{"compound": "τ7-Fe₂Al₃Si₃", "method": "r2SCAN", "rms displacement along one axis at 0 K (Fe) [Å]": 0.036, "rms displacement along one axis at 0 K (Al) [Å]": 0.052, "rms displacement along one axis at 0 K (Si) [Å]": 0.049}
{"compound": "MgNi₂P", "space_group": "Pnma, No. 62", "method": "r2SCAN", "rms displacement along one axis at 0 K (Mg) [Å]": 0.057, "rms displacement along one axis at 0 K (Ni) [Å]": 0.043, "rms displacement along one axis at 0 K (P) [Å]": 0.044}
{"compound": "β-K2SO4-type cesium selenate", "space_group": "Pnma, No. 62", "method": "r2SCAN", "rms displacement along one axis at 0 K (Cs) [Å]": 0.049, "rms displacement along one axis at 0 K (Se) [Å]": 0.044, "rms displacement along one axis at 0 K (O) [Å]": 0.078}
{"compound": "YTe₃ (yttrium tritelluride)", "space_group": "Cmcm, No. 63", "method": "r2SCAN+rVV10", "rms displacement along one axis at 0 K (Y) [Å]": 0.042, "rms displacement along one axis at 0 K (Te) [Å]": 0.039}
{"compound": "AgMg₂AlTe₄", "space_group": "I4̄2m, No. 121", "method": "r2SCAN+rVV10", "rms displacement along one axis at 0 K (Ag) [Å]": 0.054, "rms displacement along one axis at 0 K (Mg) [Å]": 0.064, "rms displacement along one axis at 0 K (Al) [Å]": 0.055, "rms displacement along one axis at 0 K (Te) [Å]": 0.043}
{"compound": "CsCl-type PrHg", "method": "r2SCAN", "rms displacement along one axis at 0 K (Pr) [Å]": 0.042, "rms displacement along one axis at 0 K (Hg) [Å]": 0.043}
{"compound": "half-Heusler ErPtSb", "method": "r2SCAN", "rms displacement along one axis at 0 K (Er) [Å]": 0.031, "rms displacement along one axis at 0 K (Pt) [Å]": 0.032, "rms displacement along one axis at 0 K (Sb) [Å]": 0.033}
{"compound": "LaAg₃(CN)₆·3H₂O", "space_group": "P6₃/mcm, No. 193", "method": "r2SCAN+rVV10", "rms displacement along one axis at 0 K (Ag) [Å]": 0.053, "rms displacement along one axis at 0 K (La) [Å]": 0.036, "rms displacement along one axis at 0 K (C) [Å]": 0.075, "rms displacement along one axis at 0 K (O) [Å]": 0.088, "rms displacement along one axis at 0 K (N) [Å]": 0.079, "rms displacement along one axis at 0 K (H) [Å]": 0.162}
{"compound": "Nb3Sb", "space_group": "Pm-3n", "method": "r2SCAN", "rms displacement along one axis at 0 K (Nb) [Å]": 0.034, "rms displacement along one axis at 0 K (Sb) [Å]": 0.032}
{"compound": "AgCuGeSe₃", "space_group": "Cc, No. 9", "method": "r2SCAN", "rms displacement along one axis at 0 K (Ag) [Å]": 0.055, "rms displacement along one axis at 0 K (Cu) [Å]": 0.055, "rms displacement along one axis at 0 K (Ge) [Å]": 0.043, "rms displacement along one axis at 0 K (Se) [Å]": 0.045}
{"compound": "ZnNiFeF₆", "space_group": "P4₂nm, No. 102", "method": "r2SCAN+U", "rms displacement along one axis at 0 K (Zn) [Å]": 0.042, "rms displacement along one axis at 0 K (Ni) [Å]": 0.040, "rms displacement along one axis at 0 K (Fe) [Å]": 0.042, "rms displacement along one axis at 0 K (F) [Å]": 0.062}
{"compound": "Sr₂TiO₃F₂", "space_group": "P4/nmm, No. 129", "method": "r2SCAN", "rms displacement along one axis at 0 K (Sr) [Å]": 0.040, "rms displacement along one axis at 0 K (Ti) [Å]": 0.038, "rms displacement along one axis at 0 K (O) [Å]": 0.060, "rms displacement along one axis at 0 K (F) [Å]": 0.067}